First-principles data

- Co1 Pd4 Rh1 [C2/m, No. 12]: r2SCAN mean Bader charge (Co) 0.44 e, mean Bader charge (Rh) 0.09 e, mean Bader charge (Pd) -0.13 e
- Ca2FeRhSn4 [Amm2]: r2SCAN mean Bader charge (Ca) 1.36 e, mean Bader charge (Fe) -0.25 e, mean Bader charge (Rh) -1.13 e, mean Bader charge (Sn) -0.34 e
- Ag6 Mg1 Y5 [Immm, No. 71]: r2SCAN mean Bader charge (Y) 1.60 e, mean Bader charge (Mg) 1.46 e, mean Bader charge (Ag) -1.57 e
- F2 Mn2 O1 [C2/c, No. 15]: r2SCAN+U mean Bader charge (Mn) 1.56 e, mean Bader charge (O) -1.41 e, mean Bader charge (F) -0.86 e
- Co1 La2 Ni2 [Immm, No. 71]: r2SCAN mean Bader charge (La) 1.13 e, mean Bader charge (Co) -0.53 e, mean Bader charge (Ni) -0.86 e
- Al3 Cs2 F12 Li1 [R3̄m, No. 166]: r2SCAN mean Bader charge (Cs) 0.94 e, mean Bader charge (Li) 0.93 e, mean Bader charge (Al) 2.64 e, mean Bader charge (F) -0.90 e
- Hf2 In1 Zr1 [P4/mmm, No. 123]: r2SCAN mean Bader charge (Hf) 0.37 e, mean Bader charge (Zr) 0.61 e, mean Bader charge (In) -1.34 e
- Cs1 Rb1 S1 Se2 Si1 [C2/m, No. 12]: r2SCAN+rVV10 mean Bader charge (Cs) 0.80 e, mean Bader charge (Rb) 0.82 e, mean Bader charge (Si) 2.44 e, mean Bader charge (Se) -1.32 e, mean Bader charge (S) -1.43 e
- Al1 In1 Pd4 Y2 [P3̄m1, No. 164]: r2SCAN mean Bader charge (Y) 1.77 e, mean Bader charge (Pd) -1.28 e, mean Bader charge (In) 0.31 e, mean Bader charge (Al) 1.26 e
- Bi1 In1 O6 Sr2 [P2₁/c, No. 14]: r2SCAN mean Bader charge (Sr) 1.63 e, mean Bader charge (Bi) 2.58 e, mean Bader charge (In) 1.98 e, mean Bader charge (O) -1.30 e
- Ni2 Te1 Y6 [Immm, No. 71]: r2SCAN mean Bader charge (Y) 1.05 e, mean Bader charge (Ni) -2.24 e, mean Bader charge (Te) -1.86 e
- Ni2 Sn1 Sr1 [P6₃/mmc, No. 194]: r2SCAN mean Bader charge (Sr) 1.37 e, mean Bader charge (Ni) -0.55 e, mean Bader charge (Sn) -0.27 e
- Al1 F6 Pu1 [Fm3̄m, No. 225]: r2SCAN+U mean Bader charge (Al) 2.65 e, mean Bader charge (Pu) 2.40 e, mean Bader charge (F) -0.84 e
- As2 Ni1 Tm2 [P6₃/mmc, No. 194]: r2SCAN mean Bader charge (Tm) 1.72 e, mean Bader charge (Ni) -0.46 e, mean Bader charge (As) -1.49 e
- Cl1 F2 Na1 [P6₃/mmc, No. 194]: r2SCAN mean Bader charge (Na) 0.92 e, mean Bader charge (Cl) 0.32 e, mean Bader charge (F) -0.62 e
- Cl2 Fe1 Mn1 Y2 [P3m1, No. 156]: r2SCAN+rVV10 mean Bader charge (Y) 1.78 e, mean Bader charge (Mn) -0.78 e, mean Bader charge (Fe) -1.19 e, mean Bader charge (Cl) -0.79 e
- CaIrPdGa2 [P4/nmm]: r2SCAN mean Bader charge (Ca) 1.45 e, mean Bader charge (Ir) -1.55 e, mean Bader charge (Pd) -0.67 e, mean Bader charge (Ga) 0.38 e
- Co3 O14 P4 Pb1 [P2₁/c, No. 14]: r2SCAN+U mean Bader charge (Pb) 1.57 e, mean Bader charge (Co) 1.49 e, mean Bader charge (P) 3.87 e, mean Bader charge (O) -1.54 e
- Au2 Ca1 In1 [P6₃/mmc, No. 194]: r2SCAN mean Bader charge (Ca) 1.44 e, mean Bader charge (Au) -0.95 e, mean Bader charge (In) 0.46 e
- Rh7 Sb6 Y4 [Im3̄m, No. 229]: r2SCAN mean Bader charge (Y) 1.74 e, mean Bader charge (Rh) -0.78 e, mean Bader charge (Sb) -0.25 e
- Li3 Sc2 Se6 Y1 [C2/m, No. 12]: r2SCAN mean Bader charge (Li) 0.91 e, mean Bader charge (Y) 1.95 e, mean Bader charge (Sc) 1.82 e, mean Bader charge (Se) -1.39 e
- Ac1 Te2 Tl1 [R3̄m, No. 166]: r2SCAN+rVV10 mean Bader charge (Tl) 0.49 e, mean Bader charge (Ac) 1.90 e, mean Bader charge (Te) -1.19 e
- B1 Co4 Y1 [P6/mmm, No. 191]: r2SCAN mean Bader charge (Y) 1.67 e, mean Bader charge (Co) -0.29 e, mean Bader charge (B) -0.52 e
- Np1 O7 Rb12 [R3̄, No. 148]: r2SCAN+rVV10 mean Bader charge (Rb) 0.57 e, mean Bader charge (Np) 2.71 e, mean Bader charge (O) -1.30 e
- Si1 Te3 Tl2 [P1̄, No. 2]: r2SCAN+rVV10 mean Bader charge (Tl) 0.48 e, mean Bader charge (Si) 0.90 e, mean Bader charge (Te) -0.62 e
- Cr2 Rh4 Ru3 [P1̄, No. 2]: r2SCAN mean Bader charge (Cr) 0.85 e, mean Bader charge (Ru) -0.13 e, mean Bader charge (Rh) -0.33 e
- Cu3 Ge1 Mn2 [P6₃/mmc, No. 194]: r2SCAN mean Bader charge (Mn) 0.71 e, mean Bader charge (Cu) -0.32 e, mean Bader charge (Ge) -0.47 e
- Sr3MgNb2O9 [P-3m1]: r2SCAN mean Bader charge (Sr) 1.65 e, mean Bader charge (Mg) 1.76 e, mean Bader charge (Nb) 2.84 e, mean Bader charge (O) -1.37 e
- Al2 Co1 Ga1 [Cmcm, No. 63]: r2SCAN mean Bader charge (Co) -2.46 e, mean Bader charge (Ga) -0.08 e, mean Bader charge (Al) 1.27 e
- Cu3 Mg1 Sr3 [Cmcm, No. 63]: r2SCAN mean Bader charge (Sr) 1.21 e, mean Bader charge (Mg) 0.64 e, mean Bader charge (Cu) -1.42 e
- Co1 Ir2 Y8 [C2/m, No. 12]: r2SCAN mean Bader charge (Y) 1.15 e, mean Bader charge (Co) -2.90 e, mean Bader charge (Ir) -3.13 e
- Cl8 Cs1 Rb1 V2 [R3̄, No. 148]: r2SCAN+U+rVV10 mean Bader charge (Cs) 0.89 e, mean Bader charge (Rb) 0.89 e, mean Bader charge (V) 1.73 e, mean Bader charge (Cl) -0.66 e